Calculated properties

[DFT-PBE] Hf3Sb (No. 194), (0001)-oriented surface, 5.1 Å slab: surface energy = 1.19 J/m2
[DFT-PBE] Hf4N3 (I4/mmm), (100) surface, 4.5 Å film: surface energy = 1.54 J/m2